Calculated properties

crystal  case  functional  remark  Arrhenius activation energy of the reaction from the adsorbed state (250 °C) [eV]  log10 of the rate constant of the reaction from the adsorbed state in s⁻¹ (250 °C)  log10 of the reverse rate constant in s⁻¹ (250 °C)  log10 of the reaction probability per collision (250 °C)
amorphous Si3N4 film surface with NH2 and NH site densities of 4.3 and 4.3 nm⁻², respectively  reaction N-H* + Ru(EtCp)2 → N-Ru(EtCp)* + EtCpH (Ru(EtCp)2 = bis(ethylcyclopentadienyl)ruthenium) at a full inhibitor layer of butylamine (bound by BuNH2 → C4H11N*; 1.7 per nm²), 1.16 nm² slab cell, gas phase at 10 Pa  transition-state theory on HSE06-D3(BJ)//r2SCAN+rVV10  not checked against measurements; an unconfirmed saddle; its edge-sharing tetrahedra may be unusually reactive; one patch of a glass that a learned potential made; the slab has a lower form; with estimated vibrations  2.64  -12.5  9.0  -21.2